crystal & symmetry & system & functional & remark & result \\
\hline
BaAuSn & - & (11$\bar{2}$0)-oriented film, around 12 angstroms thick, outermost tin swapped out for silicon & HSE06 & - & density of electronic states g(E) within roughly 0.2 eV on either side of the Fermi level 0.511 states/eV per atom \\
HfZr5In4 & P4/mmm & - & r2SCAN & - & density of electronic states g(E) within roughly 0.2 eV on either side of the Fermi level 0.720 states/eV per atom \\
Co3AuSn2 & P-3m1 & (10-10) surface, 7.5 Å film & PBEsol+SOC & - & density of electronic states g(E) within roughly 0.2 eV on either side of the Fermi level 1.214 states/eV per atom; largest single-site spin moment (m$_{max}$) 1.724 Bohr magnetons; max. abs. orbital moment on a single atom 0.156 Bohr magnetons \\
BaMg & - & (101)-oriented film, around 12 angstroms thick, outermost barium swapped out for calcium & HSE06 & - & density of electronic states g(E) within roughly 0.2 eV on either side of the Fermi level 0.777 states/eV per atom \\
(110) Zr$_{3}$RhN surface & Cmcm, No. 63 & thickness t = 6.2 Å & r2SCAN & - & density of electronic states g(E) within roughly 0.2 eV on either side of the Fermi level 0.459 states/eV per atom \\
(001) NiAl$_{12}$ surface & Im$\bar{3}$, No. 204 & thickness t = 7.5 Å & r2SCAN & doubtful & density of electronic states g(E) within roughly 0.2 eV on either side of the Fermi level 0.357 states/eV per atom \\
(100) yttrium nickel borocarbide surface & I4/mmm, No. 139 & thickness t = 5.3 Å & r2SCAN+rVV10 & - & density of electronic states g(E) within roughly 0.2 eV on either side of the Fermi level 0.497 states/eV per atom \\
(110) L21 TaNi$_{2}$Al surface & - & thickness t = 12.6 Å & HSE06 & - & density of electronic states g(E) within roughly 0.2 eV on either side of the Fermi level 0.391 states/eV per atom \\
NbRuCo & - & (11$\bar{2}$0)-oriented film, around 8 angstroms thick, outermost cobalt swapped out for nickel & optPBE-vdW & - & density of electronic states g(E) within roughly 0.2 eV on either side of the Fermi level 0.910 states/eV per atom \\
(100) Ag$_{5}$Se$_{2}$S surface & Imm2, No. 44 & thickness t = 6.6 Å & LDA & - & density of electronic states g(E) within roughly 0.2 eV on either side of the Fermi level 0.428 states/eV per atom \\
(101) Hf$_{5}$Ru$_{4}$Ni surface & P4/mmm, No. 123 & thickness t = 12.5 Å & HSE06 & doubtful: the cells may differ in a second way, such as a distortion that only some of them made, so their differences needn't come from the stated change & density of electronic states g(E) within roughly 0.2 eV on either side of the Fermi level 0.377 states/eV per atom \\
NdPtIn & P-62m & (10-10) surface, 6.5 Å film & PBEsol & - & density of electronic states g(E) within roughly 0.2 eV on either side of the Fermi level 2.114 states/eV per atom; spin polarization ratio near the Fermi energy 76.59 %; largest single-site spin moment (m$_{max}$) 3.428 Bohr magnetons \\